HSE06 with PBEsol spin-orbit and vibrational shifts gives Cu<sub>2</sub>O grown at 640 °C (anion share 0.8) with Na at a doping level of 10^16 cm⁻³ an E<sub>A</sub> − E<sub>V</sub> of 0.145 eV.
HSE (33% exact exchange) gives cubic GaN doped with magnesium to a concentration of 10^15 cm⁻³ and annealed at 1000 °C after growth at 1000 °C, anion share 1 and a hydrogen pressure of 10^0 bar (remark: hydrogen from H2 or its compound with the anion, whichever gives it the lower chemical potential) an E<sub>A</sub> − E<sub>V</sub> of 0.351 eV.